GGA-PBEsol run on ordered HgSe₀.₈Te₀.₂ (R3m, rhombohedral), +2.4% uniaxial deformation along [0001] finished: lowest optical phonon at the zone centre (negative if imaginary) = 16.92 cm⁻¹